Calculated properties

Q: What does PBEsol give for the titanium vanadium oxide Ti3VO8 (space group Cm, #8) (-3% biaxial strain in the (001) plane)?
A: The net magnetization is 0.08 μB per atom.

Task: estimate the RPBE result for the cobalt silicide CoSi (space group Pnma, #62).
Answer: net magnetization 0.13 μB per atom

Q: What does PBEsol give for the Fe-Mn-Pt-Ni compound Fe3MnPt3Ni (space group P2/m, #10)?
A: The net magnetization is 1.70 μB per atom.

Measurements on MnAu2 (tetragonal, I4/mmm) at ambient pressure find a saturation moment per atom of 1.13 μB (in a saturating field, field-induced ferromagnetic state, fields up to 300 kOe, pulsed-field magnetization).
Task: estimate the PBE result for MnAu2 (space group I4/mmm) (at 10 GPa).
Answer: net magnetization 1.32 μB per atom

Q: What does LDA give for the zinc manganese telluride ZnMnTe2 (space group Pmmm, #47) (+1.5% biaxial strain in the (010) plane)?
A: The net magnetization is 0.00 μB per atom.

Task: estimate the PBEsol result for Cr4VN5 (space group R-3m) (remark: doubtful).
Answer: net magnetization 0.80 μB per atom

Q: What does LDA (VWN) give for Ca2CrReO6 (space group Fm-3m) (remark: doubtful)?
A: The net magnetization is 0.10 μB per atom.

Task: estimate the HSE06 result for Mn2SSe (space group C2/m, #12) (-0.8% uniaxial strain along [001]).
Answer: net magnetization 0.00 μB per atom

Task: estimate the r2SCAN result for the vanadium chromium oxide VCr2O6 (space group P-421m, #113).
Answer: net magnetization 0.56 μB per atom

Q: What does PBEsol give for L12 GaFe3 (space group Pm-3m, #221) (+3% uniaxial strain along [001], other dimensions held)?
A: The net magnetization is 1.76 μB per atom.

As measured, Ru4EuP12 (Im-3) has a saturation moment per atom of 0.35 μB (filled skutterudite, single crystal, 2 K, near saturation at 0.3 T).
Task: estimate the LDA result for filled skutterudite Ru4EuP12.
Answer: net magnetization 0.39 μB per atom

Q: What does PBEsol give for the Ba-Ca-Mn-Bi compound BaCaMn2Bi4 (space group P4mm, #99) (-2% biaxial strain in the (100) plane) (remark: not the ground state)?
A: The net magnetization is 0.95 μB per atom.

Q: What does r2SCAN give for Ti4Mn2O9F2 (space group C2/m, #12)?
A: The net magnetization is 0.00 μB per atom.

Experiment gives unstrained Fe (Im-3m) a saturation moment per atom of 2.2 μB (bulk).
Task: estimate the PBEsol result for alpha-Fe (-1.2% uniaxial strain along [001]).
Answer: net magnetization 2.11 μB per atom

Task: estimate the optB86b-vdW result for Sr2ScReO6 (space group Fm-3m) (+2.25% biaxial strain in the (001) plane) (remark: doubtful).
Answer: net magnetization 0.09 μB per atom

Q: What does PBE give for C14 Laves phase TiFe2 (space group P63/mmc) (+1.2% uniaxial strain along [0001]) (remark: doubtful)?
A: The net magnetization is 0.86 μB per atom.